Simulation summary

Q: What does r2SCAN meta-GGA give for TiNb5Ru10B4 [P4/m]?
A: The K$_{0}$ is 284 GPa.

Q: What does r2SCAN meta-GGA give for the Ag-Al compound Ag$_{3}$Al [Imm2, no. 44]?
A: The Ag 4d orbital occupancy per atom is 9.8, the centroid of the occupied Ag 4d PDOS (E$_{F}$ = 0) is -5.25 eV, the Al 3p orbital occupancy per atom is 2.7 and the centroid of the occupied Al 3p PDOS (E$_{F}$ = 0) is -3.58 eV.

Q: What does r2SCAN+rVV10 give for Rb$_{2}$Tl$_{2}$Te$_{2}$Se [C2/m, no. 12]?
A: The Rb-site V$_{zz}$ is 4.73 ×10²¹ V/m², the η$_{Q}$(Rb) is 0.02, the modulus of the rubidium nuclear quadrupole coupling e²Qq/h is 15.3 MHz, the Rb NQR frequency ν$_{NQR}$ (highest line) is 7.64 MHz, the Tl-site V$_{zz}$ is -16.4 ×10²¹ V/m² and the η$_{Q}$(Tl) is 0.92.

Q: What does r2SCAN meta-GGA give for the Ta-Nb compound TaNb$_{2}$ [I4/mmm, no. 139]?
A: The Ta-site V$_{zz}$ is 1.39 ×10²¹ V/m², the η$_{Q}$(Ta) is 0.00, the modulus of the tantalum nuclear quadrupole coupling e²Qq/h is 106 MHz, the Ta NQR frequency ν$_{NQR}$ (highest line) is 22.8 MHz, the Nb-site V$_{zz}$ is -0.41 ×10²¹ V/m² and the η$_{Q}$(Nb) is 0.00.

Q: What does r2SCAN+rVV10 give for the sodium chloride Na$_{3}$Cl [P4/mmm, no. 123]?
A: The average net Bader charge per Na atom is 0.33 e and the average net Bader charge per Cl atom is -0.99 e.

Q: What does r2SCAN meta-GGA give for TaGeSi [P4/nmm]?
A: The nearest-neighbour Si–Si distance is 2.44 Å, the shortest Ta–Si distance is 2.65 Å and the shortest Ta–Ge distance is 2.75 Å.

Q: What does r2SCAN meta-GGA give for the V-Cr-Rh-Ir compound VCrRhIr [Pmmm, no. 47]?
A: The K$_{0}$ is 241 GPa.

Q: What does r2SCAN meta-GGA give for the Pt-Cu compound PtCu$_{7}$ [Fm$\bar{3}$m, no. 225]?
A: The single-crystal elastic constant C11 is 226 GPa, the single-crystal elastic constant C12 is 153 GPa and the single-crystal elastic constant C44 is 100 GPa.

Task: estimate the r2SCAN+rVV10 result for the Ca-Zr-Bi compound CaZrBi [P4/nmm, no. 129].
Answer: nearest-neighbour Zr–Zr distance 3.13 Å, shortest Zr–Bi distance 3.14 Å and shortest Ca–Bi distance 3.20 Å

Q: What does r2SCAN meta-GGA give for the Ca-La-Sn compound CaLaSn [I4/mmm, no. 139]?
A: The Fermi-level DOS including spin-orbit effects is 0.27 per eV per atom.

Task: estimate the HSE06 hybrid DFT result for TiF3 [Cmmm].
Answer: largest unsigned sphere-projected magnetic moment among titanium sites 0.72 μ_B

Task: estimate the r2SCAN meta-GGA result for the zirconium tantalum silicide Zr$_{2}$Ta$_{3}$Si$_{4}$ [P2$_{1}$/c, no. 14].
Answer: single-crystal elastic constant C11 339 GPa, single-crystal elastic constant C12 133 GPa, single-crystal elastic constant C13 99.1 GPa, single-crystal elastic constant C22 347 GPa, single-crystal elastic constant C23 95.8 GPa and single-crystal elastic constant C33 365 GPa